At the r²SCAN level, Sc₃S [#167] shows a calculated bandgap energy of 0.00 eV.

At the HSE06 level, cubic BaSi₂ shows a calculated bandgap energy of 0.38 eV. When BaSi2 (orthorhombic, BaSi2 type, Pnma) is measured, the band gap is 1.3 eV (300 K, indirect; one of two listed values).

According to HSE06, CaAs [#189] (-0.5% uniaxial strain along [0001]) has a calculated bandgap energy of 0.41 eV.

According to HSE06, BaSrMgGa2Bi4 [Cm] has a calculated bandgap energy of 0.00 eV.

At the HSE06 level, Ta₄Si₃P [#166] shows a calculated bandgap energy of 0.00 eV.

According to HSE06+D3(BJ), C₆H₁₄P₄O₄Te₂ [#2] (+2.4% biaxial strain in the (001) plane, other dimensions held) has a calculated bandgap energy of 1.21 eV.

At the optB86b-vdW level, Fe3Zn [R-3m] (spins ferromagnetic) shows a calculated bandgap energy of 0.00 eV.

At the HSE06+D3 level, massicot (PbO) (at 1 GPa) shows a calculated bandgap energy of 2.99 eV. Experiment gives PbO (massicot, Pbcm) at ambient pressure a band gap of 2.8 eV.

According to HSE06, TiSSe [I212121] (+1% uniaxial strain along [010]) has a calculated bandgap energy of 1.70 eV.

At the PBEsol level, V₄Re₅ [#139] shows a calculated bandgap energy of 0.00 eV.

At the PBEsol level, Li2Se2BiPS2 [Pm] shows a calculated bandgap energy of 0.00 eV.

At the PBEsol level, Be5Fe [F-43m] shows a calculated bandgap energy of 0.00 eV.

At the DD-r²SCANH level, HfZrMo4O16 [C2/m] shows a calculated bandgap energy of 5.18 eV.

According to r²SCAN+SOC, C₇H₅Br₂NO₂ [#2] (+3% uniaxial strain along [001], other dimensions held) has a calculated bandgap energy of 2.91 eV.

At the HISS level, SmMn₂Ge₂ [#139] shows a calculated bandgap energy of 0.00 eV.

At the HSE06 level, Zr₄VCrN₆ [#12] shows a calculated bandgap energy of 0.00 eV.

According to HISS, Na2IrF6 [P-31m] (at 2.5 GPa) has a calculated bandgap energy of 3.25 eV.

At the HSE06 level, ZnHg2S2Se [Cmc21] shows a calculated bandgap energy of 1.05 eV.

At the HSE06 level, Zn₃S₂Se [#186] shows a calculated bandgap energy of 2.85 eV.

According to rVV10, C₂H₆N₄Se₂ [#14] (+0.5% biaxial strain in the (001) plane) (remark: doubtful: the cell may not be fully relaxed) has a calculated bandgap energy of 1.11 eV.

At the HLE17 level, CO₂ [#205] (+3% uniaxial strain along [110]) shows a calculated bandgap energy of 8.42 eV.

According to vdW-DF2, HgAl4Sb4Te [R3m] has a calculated bandgap energy of 0.98 eV.

At the HSE06 level, Mg₆TiO₈ [#225] shows a calculated bandgap energy of 5.52 eV.

At the M08-HX level, trirutile Li₂TiF₆ (at 6 GPa) shows a calculated bandgap energy of 10.84 eV.

According to DD-RSH-CAM, C₆H₁₁Cl₃O₂ [#14] (at 1 GPa) has a calculated bandgap energy of 9.76 eV.

At the HSE06@PBE level, ordered GaSe₀.₇₅S₀.₂₅ [#8] (+2.25% shear strain between [010] and [100]) shows a calculated bandgap energy of 1.89 eV.

According to TM, C₈H₂₄Cl₂AuN₄O₈ [#2] (remark: doubtful: the cells may be in different spin or electronic states, so their differences needn't come from the stated change) has a calculated bandgap energy of 0.00 eV.

At the TASK level, BaPdS₂ [#63] (-3% biaxial strain in the (001) plane) shows a calculated bandgap energy of 0.95 eV.

According to HSE06, WAlS₄ [#47] has a calculated bandgap energy of 0.00 eV.

According to HSE06, Co2GaGe [Fm-3m] has a calculated bandgap energy of 0.00 eV.

At the rev-vdW-DF2 level, WSn₂S₆ [#12] shows a calculated bandgap energy of 0.00 eV.

At the evGW0@r²SCAN level, AlNbO₄ [#18] (+0.5% biaxial strain in the (100) plane) shows a calculated bandgap energy of 4.10 eV.